Relaxed structures from a DFT study of the W vacancy on Si/W-terminated C11b WSi2(103)

They can include metastable forms and reference structures, such as a clean host or a free molecule. Learned potentials proposed many of the starting structures, and made any amorphous part.

A slab (Si50W24), relaxed in r2SCAN with the first 30 atoms held:
74
Lattice="8.0285 -6.1991 0 8.0285 6.1991 0 0 0 23" pbc="T T F"
Si 8.028 -4.475 6.518
W 3.211 -2.416 6.509
W 6.423 -2.416 6.509
W 9.634 -2.416 6.509
W 12.846 -2.416 6.509
Si 1.606 -0.357 6.5
Si 4.817 -0.357 6.5
Si 8.028 -0.357 6.5
Si 11.24 -0.357 6.5
Si 14.451 -0.357 6.5
Si 3.211 1.724 6.518
Si 6.423 1.724 6.518
Si 9.634 1.724 6.518
Si 12.846 1.724 6.518
W 8.028 3.783 6.509
W 6.423 -4.912 8.53
W 9.634 -4.912 8.53
Si 4.817 -2.853 8.521
Si 8.028 -2.853 8.521
Si 11.24 -2.853 8.521
Si 3.211 -0.772 8.54
Si 6.423 -0.772 8.54
Si 9.634 -0.772 8.54
Si 12.846 -0.772 8.54
W 4.817 1.287 8.53
W 8.028 1.287 8.53
W 11.24 1.287 8.53
Si 6.423 3.346 8.521
Si 9.634 3.346 8.521
Si 8.028 5.427 8.54
W 4.82 -1.196 10.526
W 8.028 -1.209 10.54
W 11.237 -1.196 10.526
Si 6.423 0.87 10.546
Si 9.634 0.87 10.546
Si 8.028 -5.338 10.592
Si 6.429 -3.276 10.585
Si 9.628 -3.276 10.585
W 1.597 -1.192 10.564
W 14.46 -1.192 10.564
Si 3.187 0.854 10.584
Si 12.87 0.854 10.584
Si 4.811 2.945 10.559
Si 11.246 2.945 10.559
Si 8.028 2.953 10.574
W 4.809 -3.67 12.569
W 11.248 -3.67 12.569
Si 3.226 -1.619 12.583
Si 6.41 -1.599 12.562
Si 9.647 -1.599 12.562
Si 12.831 -1.618 12.583
Si 4.817 0.457 12.556
Si 8.028 0.465 12.558
Si 11.24 0.457 12.556
W 6.434 2.538 12.575
W 9.623 2.538 12.576
Si 8.029 4.573 12.638
W 8.029 -3.678 12.659
Si 1.528 0.415 12.736
Si 14.529 0.415 12.736
Si 8.029 -1.92 14.5
W 3.288 0.008 14.495
W 6.448 0.041 14.453
W 9.609 0.041 14.453
W 12.769 0.008 14.494
Si 4.948 -1.969 14.588
Si 11.109 -1.969 14.588
Si 4.843 2.022 14.649
Si 11.214 2.022 14.649
Si 8.029 2.197 14.648
Si 6.25 -4.154 14.67
Si 9.806 -4.154 14.67
Si 6.161 4.099 14.679
Si 9.895 4.099 14.679

A slab (Si50W24), relaxed in r2SCAN with the first 30 atoms held:
74
Lattice="8.0285 -6.1991 0 8.0285 6.1991 0 0 0 23" pbc="T T F"
Si 8.028 -4.475 6.518
W 3.211 -2.416 6.509
W 6.423 -2.416 6.509
W 9.634 -2.416 6.509
W 12.846 -2.416 6.509
Si 1.606 -0.357 6.5
Si 4.817 -0.357 6.5
Si 8.028 -0.357 6.5
Si 11.24 -0.357 6.5
Si 14.451 -0.357 6.5
Si 3.211 1.724 6.518
Si 6.423 1.724 6.518
Si 9.634 1.724 6.518
Si 12.846 1.724 6.518
W 8.028 3.783 6.509
W 6.423 -4.912 8.53
W 9.634 -4.912 8.53
Si 4.817 -2.853 8.521
Si 8.028 -2.853 8.521
Si 11.24 -2.853 8.521
Si 3.211 -0.772 8.54
Si 6.423 -0.772 8.54
Si 9.634 -0.772 8.54
Si 12.846 -0.772 8.54
W 4.817 1.287 8.53
W 8.028 1.287 8.53
W 11.24 1.287 8.53
Si 6.423 3.346 8.521
Si 9.634 3.346 8.521
Si 8.028 5.427 8.54
W 4.817 -1.205 10.538
W 8.029 -1.204 10.545
W 11.239 -1.195 10.539
Si 3.235 0.874 10.531
Si 8.024 -5.334 10.562
Si 6.434 -3.273 10.592
Si 9.631 -3.265 10.565
W 1.597 -1.189 10.551
W 14.461 -1.193 10.573
Si 6.427 0.867 10.56
Si 9.63 0.856 10.566
Si 12.837 0.864 10.56
Si 4.806 2.938 10.583
Si 8.027 2.936 10.576
Si 11.243 2.944 10.574
W 11.265 -3.661 12.545
Si 1.724 0.539 12.488
W 4.804 -3.672 12.631
W 7.994 -3.709 12.574
Si 9.616 -1.687 12.62
Si 3.163 -1.625 12.587
Si 6.417 -1.6 12.575
Si 12.871 -1.605 12.586
Si 4.812 0.444 12.581
Si 8.041 0.438 12.601
Si 11.213 0.43 12.592
Si 14.406 0.468 12.591
W 6.428 2.538 12.623
W 9.614 2.522 12.583
Si 8.035 4.569 12.605
Si 0.307 0.21 14.35
Si 4.823 -1.871 14.533
Si 11.229 -1.949 14.532
W 9.619 -0.061 14.506
W 3.118 -0.028 14.464
W 6.424 0.039 14.473
W 12.842 0.017 14.504
Si 7.937 -1.975 14.57
Si 6.423 -4.133 14.677
Si 11.216 1.946 14.683
Si 4.712 1.976 14.666
Si 8.047 2.16 14.679
Si 9.937 3.945 14.784
Si 6.045 4.003 14.763

A slab (Si50W24), relaxed in r2SCAN with the first 30 atoms held:
74
Lattice="8.0285 -6.1991 0 8.0285 6.1991 0 0 0 23" pbc="T T F"
Si 8.028 -4.475 6.518
W 3.211 -2.416 6.509
W 6.423 -2.416 6.509
W 9.634 -2.416 6.509
W 12.846 -2.416 6.509
Si 1.606 -0.357 6.5
Si 4.817 -0.357 6.5
Si 8.028 -0.357 6.5
Si 11.24 -0.357 6.5
Si 14.451 -0.357 6.5
Si 3.211 1.724 6.518
Si 6.423 1.724 6.518
Si 9.634 1.724 6.518
Si 12.846 1.724 6.518
W 8.028 3.783 6.509
W 6.423 -4.912 8.53
W 9.634 -4.912 8.53
Si 4.817 -2.853 8.521
Si 8.028 -2.853 8.521
Si 11.24 -2.853 8.521
Si 3.211 -0.772 8.54
Si 6.423 -0.772 8.54
Si 9.634 -0.772 8.54
Si 12.846 -0.772 8.54
W 4.817 1.287 8.53
W 8.028 1.287 8.53
W 11.24 1.287 8.53
Si 6.423 3.346 8.521
Si 9.634 3.346 8.521
Si 8.028 5.427 8.54
Si 6.408 -3.236 10.527
W 8.032 -1.199 10.542
Si 6.429 0.863 10.539
Si 12.844 0.863 10.543
Si 8.012 -5.332 10.555
Si 9.647 -3.252 10.552
W 1.592 -1.177 10.61
W 4.787 -1.195 10.572
W 11.242 -1.21 10.554
W 14.461 -1.208 10.555
Si 3.213 0.871 10.57
Si 9.639 0.873 10.568
Si 4.807 2.937 10.562
Si 8.037 2.929 10.576
Si 11.238 2.928 10.586
W 8.041 -3.643 12.528
Si 14.384 0.445 12.53
Si 1.572 0.529 12.534
W 6.405 2.491 12.542
W 4.861 -3.692 12.557
Si 3.178 -1.688 12.647
Si 6.404 -1.652 12.614
Si 12.862 -1.659 12.623
Si 9.647 -1.573 12.577
Si 4.892 0.436 12.55
Si 8 0.426 12.585
Si 11.288 0.448 12.59
W 3.241 2.501 12.648
W 9.65 2.481 12.595
Si 8.035 4.483 12.644
Si 3.24 0.154 14.379
W 9.644 0.151 14.445
W 6.442 -0.064 14.497
W 12.855 -0.039 14.488
Si 11.002 -1.994 14.623
Si 15.647 -0.257 14.574
Si 4.984 2.008 14.642
W 9.138 -4.404 14.653
Si 7.884 2.079 14.661
Si 11.45 2.119 14.676
Si 6.472 -4.256 14.807
Si 8.252 -1.971 14.78
Si 6.296 3.966 14.838
Si 5.145 -2.316 14.887

A slab (Si50W24), relaxed in r2SCAN with the first 30 atoms held:
74
Lattice="8.0285 -6.1991 0 8.0285 6.1991 0 0 0 23" pbc="T T F"
Si 8.028 -4.475 6.518
W 3.211 -2.416 6.509
W 6.423 -2.416 6.509
W 9.634 -2.416 6.509
W 12.846 -2.416 6.509
Si 1.606 -0.357 6.5
Si 4.817 -0.357 6.5
Si 8.028 -0.357 6.5
Si 11.24 -0.357 6.5
Si 14.451 -0.357 6.5
Si 3.211 1.724 6.518
Si 6.423 1.724 6.518
Si 9.634 1.724 6.518
Si 12.846 1.724 6.518
W 8.028 3.783 6.509
W 6.423 -4.912 8.53
W 9.634 -4.912 8.53
Si 4.817 -2.853 8.521
Si 8.028 -2.853 8.521
Si 11.24 -2.853 8.521
Si 3.211 -0.772 8.54
Si 6.423 -0.772 8.54
Si 9.634 -0.772 8.54
Si 12.846 -0.772 8.54
W 4.817 1.287 8.53
W 8.028 1.287 8.53
W 11.24 1.287 8.53
Si 6.423 3.346 8.521
Si 9.634 3.346 8.521
Si 8.028 5.427 8.54
Si 9.662 -3.251 10.523
W 4.819 -1.215 10.546
W 8.027 -1.207 10.54
Si 8.023 -5.346 10.585
Si 6.418 -3.267 10.553
W 1.589 -1.195 10.577
W 11.252 -1.189 10.563
W 14.445 -1.179 10.606
Si 3.205 0.85 10.559
Si 6.421 0.863 10.551
Si 9.653 0.863 10.574
Si 12.841 0.877 10.57
Si 4.815 2.931 10.566
Si 8.026 2.933 10.561
Si 11.238 2.934 10.574
W 8.052 -3.668 12.525
W 4.81 -3.699 12.61
W 11.221 -3.681 12.576
Si 3.227 -1.649 12.627
Si 6.431 -1.616 12.595
Si 9.623 -1.613 12.565
Si 12.792 -1.642 12.559
Si 4.83 0.427 12.563
Si 1.702 0.462 12.61
Si 8.029 0.453 12.561
W 6.398 2.515 12.573
W 9.624 2.546 12.573
Si 8.013 4.524 12.617
Si 11.24 0.46 12.677
Si 14.353 0.477 12.659
W 3.328 -0.031 14.5
W 6.457 0.015 14.478
W 9.554 -0.01 14.489
W 6.92 -4.222 14.617
Si 4.994 -2.07 14.607
Si 4.807 1.986 14.614
Si 8.051 2.083 14.624
Si 5.784 4.134 14.629
Si 10.842 -2.146 14.668
Si 11.101 2.012 14.666
Si 9.722 4.187 14.699
Si 9.616 -4.363 14.772
Si 7.993 -1.987 14.816
Si 7.592 5.702 14.752

A slab (Si50W24), relaxed in r2SCAN with the first 30 atoms held:
74
Lattice="8.0285 -6.1991 0 8.0285 6.1991 0 0 0 23" pbc="T T F"
Si 8.028 -4.475 6.518
W 3.211 -2.416 6.509
W 6.423 -2.416 6.509
W 9.634 -2.416 6.509
W 12.846 -2.416 6.509
Si 1.606 -0.357 6.5
Si 4.817 -0.357 6.5
Si 8.028 -0.357 6.5
Si 11.24 -0.357 6.5
Si 14.451 -0.357 6.5
Si 3.211 1.724 6.518
Si 6.423 1.724 6.518
Si 9.634 1.724 6.518
Si 12.846 1.724 6.518
W 8.028 3.783 6.509
W 6.423 -4.912 8.53
W 9.634 -4.912 8.53
Si 4.817 -2.853 8.521
Si 8.028 -2.853 8.521
Si 11.24 -2.853 8.521
Si 3.211 -0.772 8.54
Si 6.423 -0.772 8.54
Si 9.634 -0.772 8.54
Si 12.846 -0.772 8.54
W 4.817 1.287 8.53
W 8.028 1.287 8.53
W 11.24 1.287 8.53
Si 6.423 3.346 8.521
Si 9.634 3.346 8.521
Si 8.028 5.427 8.54
Si 6.384 -3.259 10.543
Si 9.624 -3.266 10.535
W 8.022 -1.206 10.539
W 11.234 -1.207 10.544
Si 3.221 0.868 10.546
Si 8.038 -5.355 10.597
W 1.613 -1.185 10.591
W 4.792 -1.2 10.562
W 14.468 -1.19 10.582
Si 6.405 0.851 10.574
Si 9.632 0.861 10.555
Si 12.862 0.858 10.582
Si 4.838 2.942 10.558
Si 8.027 2.937 10.556
Si 11.239 2.94 10.589
W 8.036 -3.665 12.515
W 11.271 -3.69 12.547
W 4.819 -3.677 12.585
Si 6.431 -1.653 12.599
Si 9.642 -1.623 12.573
Si 12.842 -1.601 12.571
Si 4.803 0.44 12.627
Si 8.022 0.435 12.568
Si 11.205 0.447 12.581
W 6.424 2.549 12.589
W 9.613 2.516 12.573
Si 8.035 4.546 12.6
Si 3.197 -1.671 12.682
Si 1.814 0.46 12.656
Si 14.434 0.502 12.714
W 9.388 -3.915 14.541
Si 0.343 -0.094 14.514
W 9.584 -0.103 14.503
W 6.489 0.038 14.476
W 12.685 -0.005 14.524
Si 11.226 -2.073 14.615
Si 4.863 -1.84 14.607
Si 4.842 1.965 14.639
Si 8.072 2.031 14.685
Si 5.996 4.09 14.722
Si 7.784 -2.071 14.82
Si 11.012 1.95 14.763
Si 9.564 3.882 14.863
Si 5.45 -3.987 15.187

A slab (Si50W24), relaxed in r2SCAN with the first 30 atoms held:
74
Lattice="8.0285 -6.1991 0 8.0285 6.1991 0 0 0 23" pbc="T T F"
Si 8.028 -4.475 6.518
W 3.211 -2.416 6.509
W 6.423 -2.416 6.509
W 9.634 -2.416 6.509
W 12.846 -2.416 6.509
Si 1.606 -0.357 6.5
Si 4.817 -0.357 6.5
Si 8.028 -0.357 6.5
Si 11.24 -0.357 6.5
Si 14.451 -0.357 6.5
Si 3.211 1.724 6.518
Si 6.423 1.724 6.518
Si 9.634 1.724 6.518
Si 12.846 1.724 6.518
W 8.028 3.783 6.509
W 6.423 -4.912 8.53
W 9.634 -4.912 8.53
Si 4.817 -2.853 8.521
Si 8.028 -2.853 8.521
Si 11.24 -2.853 8.521
Si 3.211 -0.772 8.54
Si 6.423 -0.772 8.54
Si 9.634 -0.772 8.54
Si 12.846 -0.772 8.54
W 4.817 1.287 8.53
W 8.028 1.287 8.53
W 11.24 1.287 8.53
Si 6.423 3.346 8.521
Si 9.634 3.346 8.521
Si 8.028 5.427 8.54
Si 6.402 -3.241 10.522
W 8.031 -1.203 10.534
W 11.24 -1.209 10.535
Si 9.632 0.866 10.546
Si 8.045 -5.346 10.598
Si 9.646 -3.274 10.557
W 1.602 -1.185 10.594
W 4.803 -1.198 10.557
W 14.457 -1.198 10.575
Si 3.212 0.867 10.58
Si 6.393 0.855 10.585
Si 12.856 0.86 10.555
Si 4.817 2.926 10.577
Si 8.029 2.933 10.557
Si 11.236 2.951 10.568
W 8.022 -3.658 12.525
Si 11.226 0.462 12.531
W 4.829 -3.668 12.583
W 11.248 -3.679 12.603
Si 3.228 -1.657 12.645
Si 6.43 -1.622 12.576
Si 9.634 -1.593 12.567
Si 12.817 -1.629 12.603
Si 8.022 0.449 12.562
Si 14.368 0.467 12.618
W 6.425 2.541 12.586
W 9.655 2.509 12.557
Si 8.026 4.522 12.592
Si 4.75 0.397 12.73
Si 1.853 0.396 12.753
W 6.504 -0.025 14.499
W 12.668 -0.008 14.491
W 9.676 0.052 14.468
W 9.109 -4.283 14.611
Si 11.006 -2.117 14.602
Si 8.001 1.993 14.641
Si 5.302 -2.23 14.745
Si 4.961 2.005 14.691
Si 11.351 2.161 14.655
Si 6.178 4.209 14.674
Si 8.306 5.709 14.693
Si 6.444 -4.372 14.792
Si 8.176 -1.965 14.8
Si 9.587 3.672 14.949

A slab (Si50W24), relaxed in r2SCAN with the first 30 atoms held:
74
Lattice="8.0285 -6.1991 0 8.0285 6.1991 0 0 0 23" pbc="T T F"
Si 8.028 -4.475 6.518
W 3.211 -2.416 6.509
W 6.423 -2.416 6.509
W 9.634 -2.416 6.509
W 12.846 -2.416 6.509
Si 1.606 -0.357 6.5
Si 4.817 -0.357 6.5
Si 8.028 -0.357 6.5
Si 11.24 -0.357 6.5
Si 14.451 -0.357 6.5
Si 3.211 1.724 6.518
Si 6.423 1.724 6.518
Si 9.634 1.724 6.518
Si 12.846 1.724 6.518
W 8.028 3.783 6.509
W 6.423 -4.912 8.53
W 9.634 -4.912 8.53
Si 4.817 -2.853 8.521
Si 8.028 -2.853 8.521
Si 11.24 -2.853 8.521
Si 3.211 -0.772 8.54
Si 6.423 -0.772 8.54
Si 9.634 -0.772 8.54
Si 12.846 -0.772 8.54
W 4.817 1.287 8.53
W 8.028 1.287 8.53
W 11.24 1.287 8.53
Si 6.423 3.346 8.521
Si 9.634 3.346 8.521
Si 8.028 5.427 8.54
Si 9.655 -3.241 10.522
W 4.817 -1.209 10.535
W 8.026 -1.203 10.534
Si 6.424 0.866 10.545
Si 8.012 -5.346 10.598
Si 6.411 -3.274 10.557
W 1.6 -1.199 10.575
W 11.255 -1.198 10.558
W 14.455 -1.185 10.595
Si 3.201 0.86 10.556
Si 9.664 0.855 10.585
Si 12.845 0.867 10.58
Si 8.028 2.933 10.558
Si 11.24 2.926 10.577
Si 4.821 2.951 10.568
W 8.035 -3.658 12.525
Si 4.83 0.462 12.531
W 4.809 -3.679 12.604
W 11.228 -3.668 12.583
Si 12.829 -1.658 12.646
Si 3.239 -1.629 12.603
Si 6.423 -1.594 12.567
Si 9.626 -1.622 12.576
Si 8.035 0.449 12.561
Si 1.688 0.467 12.619
W 6.401 2.508 12.557
W 9.632 2.54 12.586
Si 8.031 4.522 12.592
Si 11.306 0.398 12.729
Si 14.203 0.395 12.753
W 3.388 -0.009 14.491
W 9.552 -0.025 14.499
W 6.381 0.051 14.467
W 6.949 -4.284 14.61
Si 5.053 -2.116 14.601
Si 8.056 1.994 14.642
Si 10.754 -2.23 14.744
Si 11.095 2.004 14.692
Si 4.707 2.158 14.654
Si 9.88 4.207 14.675
Si 7.753 5.709 14.693
Si 9.613 -4.373 14.793
Si 7.881 -1.966 14.799
Si 6.47 3.673 14.948

A slab (Si50W24), relaxed in r2SCAN with the first 30 atoms held:
74
Lattice="8.0285 -6.1991 0 8.0285 6.1991 0 0 0 23" pbc="T T F"
Si 8.028 -4.475 6.518
W 3.211 -2.416 6.509
W 6.423 -2.416 6.509
W 9.634 -2.416 6.509
W 12.846 -2.416 6.509
Si 1.606 -0.357 6.5
Si 4.817 -0.357 6.5
Si 8.028 -0.357 6.5
Si 11.24 -0.357 6.5
Si 14.451 -0.357 6.5
Si 3.211 1.724 6.518
Si 6.423 1.724 6.518
Si 9.634 1.724 6.518
Si 12.846 1.724 6.518
W 8.028 3.783 6.509
W 6.423 -4.912 8.53
W 9.634 -4.912 8.53
Si 4.817 -2.853 8.521
Si 8.028 -2.853 8.521
Si 11.24 -2.853 8.521
Si 3.211 -0.772 8.54
Si 6.423 -0.772 8.54
Si 9.634 -0.772 8.54
Si 12.846 -0.772 8.54
W 4.817 1.287 8.53
W 8.028 1.287 8.53
W 11.24 1.287 8.53
Si 6.423 3.346 8.521
Si 9.634 3.346 8.521
Si 8.028 5.427 8.54
W 8.029 -1.209 10.535
W 11.237 -1.203 10.534
Si 9.636 0.867 10.546
Si 4.838 2.958 10.522
Si 8.028 -5.332 10.58
Si 6.423 -3.273 10.577
Si 9.622 -3.274 10.557
W 1.609 -1.185 10.594
W 4.812 -1.198 10.575
W 14.466 -1.198 10.558
Si 3.195 0.853 10.598
Si 6.412 0.86 10.555
Si 12.876 0.855 10.585
Si 11.239 2.933 10.557
Si 8.033 2.951 10.568
W 11.246 -3.658 12.525
Si 8.041 0.463 12.531
W 4.815 -3.659 12.586
W 8.02 -3.679 12.604
Si 3.214 -1.677 12.592
Si 6.451 -1.629 12.603
Si 9.634 -1.592 12.566
Si 12.838 -1.623 12.577
Si 11.247 0.45 12.561
Si 4.899 0.467 12.618
W 6.411 2.531 12.582
W 9.613 2.509 12.558
Si 8.012 4.542 12.646
Si 14.518 0.396 12.73
Si 1.359 0.395 12.752
W 6.601 -0.008 14.492
W 12.764 -0.026 14.5
W 9.591 0.055 14.467
W 10.162 -4.286 14.611
Si 8.269 -2.118 14.602
Si 11.271 1.993 14.643
Si 6.277 -4.195 14.692
Si 5.064 -1.992 14.675
Si 2.937 -0.491 14.694
Si 7.912 2.165 14.659
Si 5.938 3.966 14.748
Si 11.088 -1.964 14.8
Si 4.797 1.826 14.794
Si 9.685 3.67 14.95

A slab (Si50W24), relaxed in r2SCAN with the first 30 atoms held:
74
Lattice="8.0285 -6.1991 0 8.0285 6.1991 0 0 0 23" pbc="T T F"
Si 8.028 -4.475 6.518
W 3.211 -2.416 6.509
W 6.423 -2.416 6.509
W 9.634 -2.416 6.509
W 12.846 -2.416 6.509
Si 1.606 -0.357 6.5
Si 4.817 -0.357 6.5
Si 8.028 -0.357 6.5
Si 11.24 -0.357 6.5
Si 14.451 -0.357 6.5
Si 3.211 1.724 6.518
Si 6.423 1.724 6.518
Si 9.634 1.724 6.518
Si 12.846 1.724 6.518
W 8.028 3.783 6.509
W 6.423 -4.912 8.53
W 9.634 -4.912 8.53
Si 4.817 -2.853 8.521
Si 8.028 -2.853 8.521
Si 11.24 -2.853 8.521
Si 3.211 -0.772 8.54
Si 6.423 -0.772 8.54
Si 9.634 -0.772 8.54
Si 12.846 -0.772 8.54
W 4.817 1.287 8.53
W 8.028 1.287 8.53
W 11.24 1.287 8.53
Si 6.423 3.346 8.521
Si 9.634 3.346 8.521
Si 8.028 5.427 8.54
W 11.236 -1.198 10.542
Si 6.424 0.863 10.543
Si 12.839 0.863 10.539
Si 4.832 2.962 10.527
Si 8.027 -5.328 10.57
Si 6.433 -3.262 10.563
Si 9.621 -3.252 10.552
W 1.619 -1.177 10.61
W 4.807 -1.208 10.555
W 8.026 -1.21 10.554
W 14.481 -1.196 10.572
Si 3.227 0.867 10.555
Si 9.629 0.873 10.569
Si 8.03 2.928 10.586
Si 11.231 2.928 10.576
W 4.835 -3.709 12.543
W 11.228 -3.642 12.528
Si 4.884 0.445 12.53
Si 1.639 0.529 12.534
W 7.999 -3.698 12.648
Si 3.206 -1.716 12.644
Si 6.407 -1.659 12.623
Si 12.864 -1.652 12.614
Si 9.621 -1.573 12.576
Si 7.981 0.448 12.59
Si 11.269 0.426 12.585
Si 14.376 0.436 12.55
W 6.378 2.507 12.557
W 9.618 2.481 12.594
Si 8.061 4.511 12.647
Si 7.998 -6.045 14.379
W 9.625 0.152 14.445
W 12.827 -0.064 14.497
W 6.414 -0.04 14.488
Si 6.256 -4.19 14.643
Si 8.267 -1.994 14.623
Si 3.621 -0.258 14.574
W 10.13 -4.404 14.652
Si 7.818 2.118 14.676
Si 11.385 2.078 14.662
Si 4.943 -2.233 14.838
Si 11.016 -1.97 14.779
Si 4.769 1.943 14.806
Si 6.095 3.882 14.887

A slab (Si50W24), relaxed in r2SCAN with the first 30 atoms held:
74
Lattice="8.0285 -6.1991 0 8.0285 6.1991 0 0 0 23" pbc="T T F"
Si 8.028 -4.475 6.518
W 3.211 -2.416 6.509
W 6.423 -2.416 6.509
W 9.634 -2.416 6.509
W 12.846 -2.416 6.509
Si 1.606 -0.357 6.5
Si 4.817 -0.357 6.5
Si 8.028 -0.357 6.5
Si 11.24 -0.357 6.5
Si 14.451 -0.357 6.5
Si 3.211 1.724 6.518
Si 6.423 1.724 6.518
Si 9.634 1.724 6.518
Si 12.846 1.724 6.518
W 8.028 3.783 6.509
W 6.423 -4.912 8.53
W 9.634 -4.912 8.53
Si 4.817 -2.853 8.521
Si 8.028 -2.853 8.521
Si 11.24 -2.853 8.521
Si 3.211 -0.772 8.54
Si 6.423 -0.772 8.54
Si 9.634 -0.772 8.54
Si 12.846 -0.772 8.54
W 4.817 1.287 8.53
W 8.028 1.287 8.53
W 11.24 1.287 8.53
Si 6.423 3.346 8.521
Si 9.634 3.346 8.521
Si 8.028 5.427 8.54
W 4.807 -1.202 10.545
W 11.239 -1.186 10.534
Si 3.225 0.866 10.546
Si 12.844 0.865 10.544
Si 8.034 -5.338 10.569
Si 6.434 -3.256 10.569
Si 9.633 -3.259 10.576
W 1.596 -1.189 10.559
W 8.027 -1.216 10.559
W 14.465 -1.19 10.557
Si 6.413 0.863 10.554
Si 9.632 0.875 10.566
Si 8.026 2.921 10.582
Si 11.23 2.943 10.59
Si 4.813 2.954 10.553
W 11.23 -3.646 12.549
Si 1.698 0.476 12.547
W 6.401 2.517 12.545
W 4.845 -3.696 12.552
Si 6.38 -1.635 12.61
Si 9.646 -1.574 12.566
Si 12.875 -1.639 12.604
Si 4.801 0.432 12.574
Si 7.971 0.444 12.581
Si 11.286 0.442 12.579
Si 14.397 0.45 12.559
W 9.617 2.469 12.597
Si 8.057 4.523 12.596
W 8.047 -3.717 12.707
Si 3.148 -1.678 12.685
Si 8.082 -6.061 14.363
W 9.627 0.158 14.431
Si 8.082 -1.884 14.538
W 6.41 -0.025 14.492
W 12.876 -0.005 14.495
W 3.22 0.091 14.481
Si 11.135 -1.852 14.601
Si 6.232 -4.054 14.691
Si 9.89 -3.985 14.708
Si 4.697 -2.009 14.711
Si 4.83 1.926 14.698
Si 7.799 2.113 14.695
Si 11.406 2.08 14.676
Si 6.093 3.898 14.856

A slab (Si50W24), relaxed in r2SCAN with the first 30 atoms held:
74
Lattice="8.0285 -6.1991 0 8.0285 6.1991 0 0 0 23" pbc="T T F"
Si 8.028 -4.475 6.518
W 3.211 -2.416 6.509
W 6.423 -2.416 6.509
W 9.634 -2.416 6.509
W 12.846 -2.416 6.509
Si 1.606 -0.357 6.5
Si 4.817 -0.357 6.5
Si 8.028 -0.357 6.5
Si 11.24 -0.357 6.5
Si 14.451 -0.357 6.5
Si 3.211 1.724 6.518
Si 6.423 1.724 6.518
Si 9.634 1.724 6.518
Si 12.846 1.724 6.518
W 8.028 3.783 6.509
W 6.423 -4.912 8.53
W 9.634 -4.912 8.53
Si 4.817 -2.853 8.521
Si 8.028 -2.853 8.521
Si 11.24 -2.853 8.521
Si 3.211 -0.772 8.54
Si 6.423 -0.772 8.54
Si 9.634 -0.772 8.54
Si 12.846 -0.772 8.54
W 4.817 1.287 8.53
W 8.028 1.287 8.53
W 11.24 1.287 8.53
Si 6.423 3.346 8.521
Si 9.634 3.346 8.521
Si 8.028 5.427 8.54
W 14.458 -1.177 10.53
Si 9.597 0.872 10.522
Si 12.84 0.877 10.541
Si 4.822 2.921 10.547
Si 8.028 2.945 10.544
Si 8.03 -5.343 10.593
Si 6.428 -3.276 10.592
Si 9.621 -3.287 10.619
W 1.6 -1.185 10.568
W 4.822 -1.212 10.556
W 8.031 -1.23 10.56
W 11.238 -1.185 10.553
Si 6.428 0.845 10.559
Si 3.219 0.864 10.573
Si 11.255 2.941 10.579
Si 12.865 -1.618 12.395
Si 11.099 0.52 12.475
W 6.455 2.529 12.532
W 11.286 -3.661 12.602
Si 6.434 -1.713 12.643
Si 3.176 -1.602 12.621
Si 9.657 -1.623 12.616
Si 4.852 0.429 12.603
Si 7.984 0.441 12.568
Si 1.691 0.468 12.618
Si 14.384 0.508 12.584
W 12.788 2.486 12.595
W 9.612 2.554 12.566
Si 7.966 4.541 12.597
W 8.087 -3.747 12.679
Si 15.79 -0.066 14.447
W 6.458 -0.065 14.518
W 3.281 0.044 14.516
W 9.586 0.103 14.454
Si 12.29 0.204 14.542
Si 4.841 -1.948 14.551
Si 8.079 -1.949 14.599
W 13.582 -1.877 14.61
Si 9.868 -4.09 14.729
Si 7.97 2.23 14.661
Si 11.086 2.251 14.655
Si 9.656 4.192 14.728
Si 4.92 1.952 14.808
Si 11.07 -1.989 14.869

A slab (Si50W24), relaxed in r2SCAN with the first 30 atoms held:
74
Lattice="8.0285 -6.1991 0 8.0285 6.1991 0 0 0 23" pbc="T T F"
Si 8.028 -4.475 6.518
W 3.211 -2.416 6.509
W 6.423 -2.416 6.509
W 9.634 -2.416 6.509
W 12.846 -2.416 6.509
Si 1.606 -0.357 6.5
Si 4.817 -0.357 6.5
Si 8.028 -0.357 6.5
Si 11.24 -0.357 6.5
Si 14.451 -0.357 6.5
Si 3.211 1.724 6.518
Si 6.423 1.724 6.518
Si 9.634 1.724 6.518
Si 12.846 1.724 6.518
W 8.028 3.783 6.509
W 6.423 -4.912 8.53
W 9.634 -4.912 8.53
Si 4.817 -2.853 8.521
Si 8.028 -2.853 8.521
Si 11.24 -2.853 8.521
Si 3.211 -0.772 8.54
Si 6.423 -0.772 8.54
Si 9.634 -0.772 8.54
Si 12.846 -0.772 8.54
W 4.817 1.287 8.53
W 8.028 1.287 8.53
W 11.24 1.287 8.53
Si 6.423 3.346 8.521
Si 9.634 3.346 8.521
Si 8.028 5.427 8.54
W 14.468 -1.177 10.542
Si 6.421 0.848 10.546
Si 9.613 0.866 10.532
Si 4.813 2.919 10.535
Si 11.234 2.945 10.55
Si 8.041 -5.334 10.574
Si 6.43 -3.275 10.585
Si 9.645 -3.265 10.594
W 1.589 -1.188 10.566
W 4.812 -1.214 10.553
W 8.031 -1.229 10.559
W 11.241 -1.183 10.561
Si 3.192 0.854 10.593
Si 12.865 0.866 10.57
Si 8.023 2.948 10.555
Si 12.868 -1.611 12.394
Si 11.105 0.504 12.541
W 6.436 2.512 12.5
W 11.279 -3.653 12.594
Si 3.2 -1.636 12.601
Si 6.392 -1.629 12.603
Si 9.658 -1.602 12.626
Si 4.813 0.43 12.611
Si 7.985 0.451 12.56
W 9.626 2.54 12.558
W 12.823 2.474 12.602
W 8.041 -3.691 12.694
Si 14.576 0.443 12.675
Si 1.603 0.461 12.676
Si 7.936 4.541 12.668
Si 12.686 0.316 14.429
W 3.222 -0.02 14.52
W 6.435 0.004 14.499
W 9.514 0.115 14.475
Si 4.852 -2.008 14.628
Si 8.04 -1.9 14.56
Si 11.064 2.217 14.646
Si 7.903 2.293 14.648
W 5.486 4.136 14.599
Si 9.481 4.312 14.564
Si 6.32 -4.057 14.73
Si 9.844 -4.132 14.696
Si 11.023 -2 14.831
Si 4.749 1.876 14.861
